Simulation summary

Within r2SCAN, a (310)-oriented surface of Ta2Si (space group I4/mcm, tetragonal) is found to have an electron work function of 4.2 eV.

A (11-22)-oriented surface of AlB2-type MgB2 was studied in r2SCAN, where its electron work function equals 3.8 eV.